DFT results

1. Ni(acac) adsorbed on Ni/Si-terminated NiSi(010) (axes b < a < c), acac: acetylacetonate: RPBE//rev-vdW-DF2 (remark: the same calculation in rev-vdW-DF2 missed its lab check) E_f (vs. Ni(s), CH4(g), H2O(g), H2(g)) 5.77 eV
2. H adsorbed on clean Ni(100), coverage 16.7 nm⁻², cell area 0.96 nm²: r2SCAN+rVV10 (remark: from a provisional projection) mean ICOHP for H-Ni pairs where the added H binds to 4 Ni -1.24 eV, average H–Ni ICOBI of added H atoms coordinated to 4 Ni 0.16
3. amorphous InGaZnO4 with a surface OH density of 6.9 nm⁻², N atom (bonded to H and 2 C, and to Ga of the surface; donating an H bond to O) of intact adsorbed HNMe2, surface coverage 0.86 nm⁻²: r2SCAN+rVV10 (remark: one small patch, and a learned potential made the glass; the surface is metastable, as it has a lower form) d_N-H 1.03 Å, d_N-C 1.47 Å, r(N_ads–Ga_surf) 2.18 Å, H···acceptor distance of the hydrogen bond donated to O 1.97 Å, vertical position with respect to the top non-H surface atom prior to adsorption -0.2 Å
4. an extra La atom in organosilicate glass (SiCOH) with one methyl group to each Si, charge 0, mean over cells' lowest sites: HSE06 on r2SCAN geometries (remark: not checked against measurements; the glass is a bond-switching model) E_sol (ref. free La atom) -2.51 eV
5. hexafluorobutadiene adsorbed on dried amorphous SiO2, with strained, exposed Si and 1.4 free OH per nm², molecular adsorbate, areal density 0.69 nm⁻²: RPBE-D3//r2SCAN+rVV10 (remark: the same calculation in r2SCAN+rVV10 missed its lab check; one small patch, and a learned potential made the glass; the surface is metastable, as it has a lower form; at best metastable, as a reacted form is lower in r2SCAN+rVV10) E_ads (negative for stable adsorption) -0.23 eV
6. single S-for-Ni substitution in the outermost atomic layer of the Ni-terminated (100) facet of δ-Ni2Si, c > a > b cell setting, S does not stay on the site when relaxed: RPBE on rescaled rev-vdW-DF2 geometries (remark: the same calculation in rev-vdW-DF2 missed its lab check on pure metals; run without spin, though it may be magnetic; metastable, as the impurity lies lower away from the site) impurity segregation energy, E(this site) − E(same site type 4.4 Å deep) -3.66 eV
7. zinc-blende SiGe, C_i, chemically ordered alloy, most stable configuration at every charge state: DFT-HSE06 (remark: not checked against measurements) relaxation volume for q = -1, EF at the VBM 8.3 Å3, ΔV_rel (q = -1, EF = EC) 11.2 Å3, minimum dE_f/dε over defect orientations for biaxial tensile strain in the (001) plane, q = -1, EF at the VBM -151 meV/%, upper bound over defect orientations of the formation energy change per unit tensile biaxial strain in the (001) plane, charge -1, Fermi level at VBM 129 meV/%, strain sensitivity of the defect formation energy under [110] uniaxial tensile stress, signed minimum over orientations (q = -1, Fermi level at VBM) -75 meV/%, max. dE_f/dε over orientations (uniaxial stress ∥ [110], tensile ε > 0, q = -1, EF = E_VBM) 114 meV/%
8. bare (100)-oriented copper surface, ordered monolayer of the thiol C12H23F3S (R-SH → RS* + ½ H2, R = 12,12,12-trifluorododecyl), 3.16 molecules/nm², 1 per cell: rev-vdW-DF2 (remark: not checked against measurements) work function of the bare surface 4.81 eV
9. SiF adsorbate on the silicon-terminated (111) face of TiSi2 in the C54 structure: r2SCAN+rVV10//rev-vdW-DF2 (remark: the same calculation in rev-vdW-DF2 missed its lab check) formation energy w.r.t. HF(g) + SiH4(g) + H2(g) -1.14 eV
10. In + Ta system (two neutral atoms in free space), lowest-lying state found, measured from the free-atom dissociation limit: scalar-relativistic r2SCAN (remark: not checked against measurements) potential energy of interaction with the atoms 0.4 Å apart 7961.8 eV, potential energy of interaction with the atoms 0.45 Å apart 5485.4 eV, potential energy of interaction with the atoms 0.5 Å apart 3883.7 eV, potential energy of interaction with the atoms 0.6 Å apart 2102.3 eV, potential energy of interaction with the atoms 0.7 Å apart 1202.7 eV, potential energy of interaction with the atoms 0.8 Å apart 704.8 eV
11. amorphous oxide with a metal composition of In:Ga:Zn = 5:1:6, Zn atom (bonded to 4 O; 2.46 Å from the defect) at interstitial H (charge -1; as a hydroxyl; nearest metals Zn at 2.1 Å, In at 2.4 Å, Zn at 2.5 Å, Zn at 2.6 Å and Zn at 2.9 Å): DFT-r2SCAN (remark: not checked against measurements; a learned potential made the glass; the structure isn't a minimum in HSE06; it may ionize in a larger cell; metals trap two of the electrons, and in HSE06 such forms are almost never as stable as charge +1; includes a lasting rearrangement of the glass; without the cell's charged background, about 0.2 eV higher per unit of positive charge; with the core hole its sign may differ) initial-state chemical shift of the Zn 1s binding energy from its mean in the defect-free film 0.26 eV, initial-state contribution to the Zn 1s binding energy shift, referenced to the same atom with no defect present 0.38 eV
12. silicon (100)-(2×1) with a single hydrogen on each dimer atom, after adsorbing 5.1 HF per square nanometre, reaction HF(g) → HF(surface, split or whole), cell area 1.18 nm²: HSE06//r2SCAN+rVV10 (remark: r2SCAN+rVV10 missed its lab check on metals; a rebuilt layer, which a real surface needn't reach) average reaction energy from zero to this coverage -1.16 eV, average reaction energy from 3.4 per nm² to this coverage -1.26 eV
13. (Ba + F)-doped rutile TiO2 (8-f.u. cell, 1 Ti replaced with Ba, 2 O replaced with F), lowest-energy configuration found, zero stress, space group Imm2, ideal rutile axes a ≤ b: DFT-PBEsol (remark: not checked against measurements; the rutile cell is partly reconstructed; undoped rutile TiO2 comes out much too soft; includes local shifts around the defects) mean polar displacement Δ_Ti along a 0.018 Å, average b-axis polar displacement of titanium atoms 0.018 Å, site-averaged Ti polar displacement δc 0.000 Å, ionic contribution to the polarization based on formal charges 7.2 μC/cm2
14. reaction Ru(MeCp)2(g) + 24 H2O(g) → Ru(s) + 12 CO2(g) + 31 H2(g): r2SCAN+rVV10//rev-vdW-DF2 (remark: this method missed its lab check, putting depositions too far uphill) ΔEel for the reaction 13.45 eV, Gibbs free energy of reaction at 200 °C and 1 bar partial pressure of each gas -1.05 eV, Gibbs free energy of reaction at 300 °C and 1 bar partial pressure of each gas -2.94 eV, Gibbs free energy of reaction at 400 °C and 1 bar partial pressure of each gas -4.92 eV
15. gaseous SnEt2Cl, name: chlorodiethyltin: ωB97M-V//ωB97X-D3(BJ) (remark: not checked against measurements) vertical ionization energy 7.69 eV, AIE 6.76 eV, VEA 1.63 eV, adiabatic EA 2.30 eV, anion VDE 2.70 eV
16. reaction MoH(EtCp)2* → MoH(EtCp)* + (EtCp)* on Mo(110): r2SCAN+rVV10//rev-vdW-DF2 (remark: the same calculation in rev-vdW-DF2 missed its lab check) activation energy from the adsorbed reactant 0.31 eV
17. OH-terminated amorphous HfO2 (6.7 OH nm⁻²), reaction ethanedithiol → C2H5S2* + H* (by S-H scission; ethanedithiol = 1,2-ethanedithiol), in-plane cell area 1.19 nm², pressure of the gas 10 Pa: transition-state theory on optB88-vdW//r2SCAN+rVV10 (remark: r2SCAN+rVV10 missed its lab check on sticking probabilities; one patch of a glass that a learned potential made; with estimated vibrations) log10 of the forward rate constant from the adsorbed state (s⁻¹) at 250 °C 9.5
18. gas-phase dissociation Ga(iPr)2 → Ga(iPr) + iPr: r2SCAN-D4//ωB97X-D3(BJ) (remark: not checked against measurements) energy required to break the bond at T = 0 K 1.08 eV
19. hydroxylated MgO(111), with 13.1 bridging OH per nm², etch step *Mg + *OH + HCl(g) → *Mg-Cl + H2O(g) (HCl turning OH into H2O), in-plane cell area of 0.91 nm²: r2SCAN+rVV10 (remark: not checked against measurements) overall reaction energy (isolated reactants to isolated products) -0.37 eV, E(adsorbed products) − E(separated reactants) -0.86 eV, desorption energy E_des of the volatile product 0.50 eV
20. hydrogen interstitial (H_i) in amorphous In-Zn oxide with In:Zn = 1:2, charge -1, H bonded to an O whose Zn neighbours lie at 1.98, 2.10, 2.14 Å, next O at 1.85 Å from the H: DFT-r2SCAN (remark: a learned potential made the glass; this method's wavenumbers just missed their lab check) harmonic ν(O-H) 3329 cm⁻¹, O–H distance 0.986 Å, q_Bader(H) 0.61 e
21. gas-phase dissociative electron attachment e⁻ + SiMeCl3 → SiMeCl2 + Cl⁻: CCSD(T)//ωB97X-D3(BJ) (remark: not checked against measurements) reaction threshold energy from thermochemistry at 0 K 1.28 eV
22. the gas-phase dissociation AsOBr2 → AsOBr + Br: ωB97M-V//ωB97X-D3(BJ) (remark: not checked against measurements) energy required to break the bond at T = 0 K 0.73 eV
23. CuAu-ordered GaAlAs2 in P-4m2, H on As's site, an ordered alloy: DD-RSH-CAM nearest-neighbour H–Al distance, charge state 0 1.82 Å, Δr(H) from the lattice site, q = 0 1.32 Å, nearest-neighbour H–Al distance, charge state -2 1.63 Å, Δr(H) from the lattice site, q = -2 1.25 Å
24. SrAlGe in P-6m2, hexagonal, r2SCAN lattice parameters and atomic positions: r2SCAN + spin-orbit coupling + Boltzmann transport with a constant mean free path (remark: the same calculation in r2SCAN missed its lab check; the lattice has imaginary phonons at 295 K in one or more functionals; the mean Hall coefficient's sign depends on the scattering that is assumed) weak-field ordinary Hall coefficient at 295 K with the magnetic field along the a axis -0.344 ×10⁻¹⁰ m³/C, ordinary part of the weak-field Hall coefficient at 295 K for H//c (RH < 0 if electron-like) -2.71 ×10⁻¹⁰ m³/C, ordinary ⟨RH⟩ (295 K, B → 0, orientation average) -1.13 ×10⁻¹⁰ m³/C
25. dysprosium-doped HfO2 in the polar Pca2_1 phase, Dy on 12.5% of cation sites with compensating V_O on 3.12% of O sites, unstressed, disorder represented by a single Hf28Dy4O62 quasirandom cell: r2SCAN+rVV10 crystallographic density 10.157 g/cm3, effective IR-active phonon frequency 290 cm⁻¹
26. Cu interstitial in a-In2O3, charge state +2, EF at midgap, averaged over the lowest-energy site of each cell: PBEsol on r2SCAN geometries (remark: not checked against measurements; a learned potential made the glass) solution energy with bulk copper as the reference state -1.08 eV, E_sol (ref. free Cu atom) -5.16 eV
27. BN in P63mc, inversion domain boundary of the type IDB* on (10-10), repeated every 31 Å: DFT-r2SCAN (remark: not checked against measurements) calculated BGN 0.010 eV, valence band edge shift with respect to the perfect crystal 0.004 eV, E_CBM − E_CBM(perfect crystal) -0.006 eV
28. monoclinic (P21/c) Hf0.5Zr0.5O2 with Tm on 18.8% of the cation sites and compensating vacancies on 4.69% of the O sites, stress-free, one quasi-random Hf13Zr13Tm6O61 cell: DFT-HSE06 (remark: not checked against measurements) shortest lattice parameter of the pseudocubic cell 5.200 Å, intermediate axis length of the pseudocubic unit cell 5.210 Å, longest cell edge in the pseudocubic setting 5.343 Å
29. InGaZnO4:Hf (R3m, 25% substitution on the In site, [Hf] = 3.1×10²¹ cm⁻³), layered Ga/Zn ordering, periodically repeated neutral impurities, r2SCAN lattice of the pure host crystal, spin-orbit coupling not included: DFT-r2SCAN (remark: not checked against measurements) number of conduction-band electrons per donor 1
30. zero-bias junction of w-ZnO(0001) with O-terminated RuO2(101) on both sides, 8 cation planes thick, rutile RuO2 strained to fit the film, abrupt single-domain model: RPBE on r2SCAN+rVV10 geometries (remark: the same calculation in r2SCAN+rVV10 missed its lab check; carriers spilled into the film in r2SCAN+rVV10, so barriers and fields reflect a pinned band edge, not the interface; includes any change in the interface's bonding) change in electron Schottky barrier height on polarization reversal (P away from minus toward the electrode) 1.13 eV
31. structurally rearranged amorphous Si3N4 surface bearing NH2 and NH groups, one impact of a neutral 25 eV Ar atom, incident along the normal, aimed at a point 0.1 Å from the middle of the widest gap between the top atoms, on a line that passes 1.87 Å from H 2.1 Å below the top and 0.54 Å from N 3.1 Å below the top, slab at 0 K, depths below the host's highest atom, negative above it: r2SCAN molecular dynamics (remark: the total energy wasn't well conserved; one trajectory, not a mean; a learned potential made the glass) projectile's kinetic energy 40.5 fs into the simulation 3.54 eV, projectile's kinetic energy 56.4 fs into the simulation 2.53 eV, projectile's kinetic energy 134.4 fs into the simulation 3.46 eV, projectile's kinetic energy 194.3 fs into the simulation 3.52 eV, projectile's kinetic energy 239.2 fs into the simulation 3.46 eV, projectile's kinetic energy 298.7 fs into the simulation 3.65 eV
32. GaN (gallium nitride) in P6_3mc, hexagonal, ordered alloy with Sc substituting for 1 of 4 Ga atoms, WZ structure, P3m1 Ga3ScN4 cell, charge state q = 0, Sc substituted on whole (0001) planes, tension ∥ [0001], other σij = 0: DFT-r2SCAN Sc-N bond length (most elongated bond of this type) under a tensile strain of 12.5% 2.401 Å, Sc-N bond length (most elongated bond of this type) under a tensile strain of 15% 2.513 Å, Sc-N bond length (most elongated bond of this type) under a tensile strain of 16.2% 2.577 Å, Sc-N bond length (most elongated bond of this type) under a tensile strain of 17.5% 2.644 Å